Simulation summary

Within HSE06, the V_Al–Zr_Al complex in 2H-aluminium nitride (charge +1, spin 3/2, about Cs symmetry, nucleus: Al with 4 N at 1.88 to 1.89 Å, 1.89 Å from the atom with the most spin, mean of 2 alike) (remark: the ground state is unsure; the isotropic part lacks core polarization) is found to have a principal ²⁷Al hyperfine value (smallest in size) of -7.54 MHz, a principal ²⁷Al hyperfine value (middle in size) of -8.85 MHz and a principal ²⁷Al hyperfine value (largest in size) of -9.04 MHz.
Within HSE06, N on O's site next to Si on Al's site in θ-Al2O3 (space group C2/m) (charge +1, spin 1/2, on the Al site with 4 O at a mean 1.77 Å and the O site with 3 Al at a mean 1.79 Å, about C1 symmetry, nucleus: Al with 5 O at 1.87 to 2.00 Å and 1 N at 1.97 Å, 1.97 Å from the atom with the most spin) (remark: the isotropic part lacks core polarization) is found to have a principal ²⁷Al hyperfine value (smallest in size) of -21.3 MHz, a principal ²⁷Al hyperfine value (middle in size) of -23.2 MHz and a principal ²⁷Al hyperfine value (largest in size) of -23.4 MHz.